First-principles data

Within r²SCAN, the (211) surface of Ca7MgTi8O24 (I-4m2) is found to have a surface energy σ of 1.20 J/m2. Within r2SCAN+rVV10, the (100) surface of Ba1 Cu1 La1 Te3 (Pnma, no. 62) (remark: perhaps lowered by a distortion) is found to have a surface energy σ of 0.59 J/m2. The (20-1) surface of Ni5Cu6 (C2/m) was studied in r²SCAN, where its surface energy σ equals 2.04 J/m2. Within r²SCAN, the (31-1) surface of Ni5B2 (C2/c) (no spin) is found to have a surface energy σ of 2.68 J/m2.